Q: What does optB88-vdW give for the v_N^{0} defect (site 6 of 6) in monoclinic Ga5AlN6 (Pm, monoclinic) (24-atom cell, from the pure elements) (remark: doubtful: it includes the strain energy of another functional's geometry)?
A: The formation enthalpy is 3.5 eV.

Q: What does r2SCAN meta-GGA give for the Al_As^{0} defect in tetragonal Ga4AlP4As (I-4m2, tetragonal) (50-atom cell, from the pure elements)?
A: The formation enthalpy is 3.1 eV.

Q: What does DFT (PBEsol) give for the v_O^{0} defect (next to 2 Cr and 1 Ge) in tetragonal CrGeO4 (I4_1md, tetragonal) (36-atom cell, from the pure elements)?
A: The formation enthalpy is 3.6 eV.

Q: What does DFT-LDA give for the v_Ni^{0} defect (site 2 of 3) in rhombohedral Mg2LaNi9 (R-3m, rhombohedral) (36-atom cell, from the pure elements) (remark: doubtful: it includes the strain energy of another functional's geometry)?
A: The formation enthalpy is 0.8 eV.

Task: estimate the PET-OMat-S (machine-learned potential) result for a neutral Ga-on-P antisite (next to 4 Al) in In2GaAl4P7 (Imm2) (28-atom cell, from the pure elements).
Answer: formation enthalpy 3.3 eV

Task: estimate the DFT (PBEsol) result for the v_O^{0} defect in tetragonal Ca4PtBiO (I4mm, tetragonal) (35-atom cell, from the pure elements).
Answer: formation enthalpy 5.8 eV

Q: What does r2SCAN meta-GGA give for the v_Cr^{0} defect in 1T-chromium ditelluride (P-3m1, trigonal) (27-atom cell, Cr-rich) (remark: doubtful: it includes the strain energy of another functional's geometry)?
A: The formation enthalpy is 2.6 eV.

Task: estimate the SCAN+rVV10 result for the Se_i^{0} defect in orthorhombic Cu3AsSe4 (Pmn2_1, orthorhombic) (32-atom cell, from the pure elements) (remark: doubtful: it includes the strain energy of another functional's geometry).
Answer: formation enthalpy 1.4 eV

Task: estimate the SevenNet-0+D3(BJ) (machine-learned potential) result for the v_O^{0} defect (site 2 of 4) in tetragonal Lu2Si2O7 (lutetium disilicate) (P4_12_12, tetragonal) (44-atom cell, from the pure elements).
Answer: formation enthalpy 6.9 eV

Q: What does DFT (PBEsol) give for the v_O^{0} defect (2-fold site) in rhombohedral SnZnGe2O6 (R3, rhombohedral) (40-atom cell, from the pure elements) (remark: doubtful: a label or description may not fit the structure that was computed)?
A: The formation enthalpy is 2.4 eV.

Q: What does r2SCAN meta-GGA give for the v_Cr^{0} defect in tetragonal CrTi3C2N2 (P4mm, tetragonal) (32-atom cell, from the pure elements)?
A: The formation enthalpy is 2.8 eV.

Q: What does PET-OMAD-S (machine-learned potential) give for the Ta_Ru^{0} defect (next to 2 Ta and 6 Ti) in orthorhombic Ti5TaRu6 (Immm, orthorhombic) (24-atom cell, from the pure elements)?
A: The formation enthalpy is 1.7 eV.

Task: estimate the r²SCAN+D3(BJ)-ATM result for the N_i^{0} defect in cubic K2HfTaO6 (Fm-3m, cubic) (40-atom cell, from the pure elements).
Answer: formation enthalpy 0.9 eV

Task: estimate the DFT (PBEsol) result for the Cu_i^{0} defect in rhombohedral Mg2Cd2Se3Te (R3m, rhombohedral) (32-atom cell, from the pure elements).
Answer: formation enthalpy 1.7 eV

Q: What does r2SCAN meta-GGA give for a neutral Sn-on-Si antisite in Y3Rh9Sn3Si2 (P-62m) (34-atom cell, from the pure elements)?
A: The formation enthalpy is 1.8 eV.

Task: estimate the SevenNet-0 (machine-learned potential) result for a neutral Pb-on-Sr antisite in Sr4PbO5 (I4) (30-atom cell, from the pure elements).
Answer: formation enthalpy 3.5 eV